Computed values

compound & symmetry & case & theory & result \\
\hline
Cu2Sb-type manganese aluminum germanide & - & +1% [001] uniaxial strain & PBEsol+DMFT & largest paramagnetic-state d-shell local moment at long times 2.159 μ_B; maximum equal-time d-shell moment 2.719 μ_B \\
TaNbCN & R3m, rhombohedral & - & PBEsol+DMFT & largest paramagnetic-state d-shell local moment at long times 0.046 μ_B; maximum equal-time d-shell moment 1.639 μ_B; quasiparticle mass enhancement 1/Z 1.048 \\
MnNiCu2 & I-4m2 & - & PBEsol+DMFT & largest paramagnetic-state d-shell local moment at long times 3.545 μ_B; maximum equal-time d-shell moment 3.684 μ_B \\
hcp manganese & - & - & PBEsol+DMFT & largest paramagnetic-state d-shell local moment at long times 0.411 μ_B; maximum equal-time d-shell moment 2.076 μ_B; quasiparticle mass enhancement 1/Z 1.547 \\
InCrO2 & R-3m & +0.5% biaxial strain in the (11-20) plane & PBEsol+DMFT & largest paramagnetic-state d-shell local moment at long times 2.927 μ_B; maximum equal-time d-shell moment 3.070 μ_B \\
half-Heusler ScPdSb & F-43m & - & PBEsol+DMFT & largest paramagnetic-state d-shell local moment at long times 0.015 μ_B; maximum equal-time d-shell moment 0.735 μ_B \\
AgMn₂InTe₄ & I-42m, tetragonal & -1.5% (001) biaxial strain & PBEsol+DMFT & largest paramagnetic-state d-shell local moment at long times 4.812 μ_B; maximum equal-time d-shell moment 4.832 μ_B \\
Ti3Si & Pm-3n & - & PBEsol+DMFT & largest paramagnetic-state d-shell local moment at long times 0.261 μ_B; maximum equal-time d-shell moment 1.664 μ_B; quasiparticle mass enhancement 1/Z 1.250 \\
MgTiGa₂ & P4/mmm, tetragonal & - & PBEsol+DMFT & largest paramagnetic-state d-shell local moment at long times 0.246 μ_B; maximum equal-time d-shell moment 1.691 μ_B; quasiparticle mass enhancement 1/Z 1.271 \\
NbCo₄Ag & F-43m, cubic & - & PBEsol+DMFT & largest paramagnetic-state d-shell local moment at long times 0.433 μ_B; maximum equal-time d-shell moment 1.758 μ_B; quasiparticle mass enhancement 1/Z 1.735 \\
Ru₂Pt & I4/mmm, tetragonal & - & PBEsol+DMFT & largest paramagnetic-state d-shell local moment at long times 0.100 μ_B; maximum equal-time d-shell moment 1.596 μ_B; quasiparticle mass enhancement 1/Z 1.179 \\
MnCd3Se4 & P-42m & on the lattice of MnHg3Se4 & PBEsol+DMFT & largest paramagnetic-state d-shell local moment at long times 4.822 μ_B; maximum equal-time d-shell moment 4.841 μ_B \\